Computed values

Crystal, Symmetry, Case, Theory, Remark, Result
pseudobrookite-type TiSc2O5, -, -, r²SCAN, -, ΔEf -3.7 eV per atom
Al2Ga4As5Sb, No. 1, "neutral V_As center (site 1 of 5), vs. pure elements, 24 atoms/cell", r²SCAN, -, formation enthalpy 3.2 eV
Ti3In, Pm-3n, "neutral Ti vacancy, 32-atom cell, In-rich", r²SCAN+SOC, -, formation enthalpy 1.8 eV
Al3ZnTi2, No. 65, "(100)-oriented surface, 7.7 Å thick film", vdW-DF3-opt1, doubtful: it includes the strain energy of another functional's geometry, γ_surf 2.0 J/m²
MnScSi, -, "(100)-oriented slab, thickness ≈ 8 Å, indices referred to the ordered cell, Fe substituted for the outermost Mn", HSE06, -, density of states N(E) averaged over approximately EF ± 0.2 eV 0.360 states/eV per atom; spin polarization P close to the Fermi level -39.15 %; maximum spin magnetic moment on a single atom 3.264 μB
In2BaS2Se2, No. 66, "As_S center, substitution level 1/8", SCAN+rVV10, doubtful: it includes the strain energy of another functional's geometry, energy of substitution 2.4 eV
Zr3Se4Te2, -, free-standing 2D crystal, HSE06, -, ionization potential (IP) 5.4 eV
YRh2GaSi, P4/nmm, "(100) surface, 6.1 Å film", r²SCAN, -, density of states N(E) averaged over approximately EF ± 0.2 eV 0.415 states/eV per atom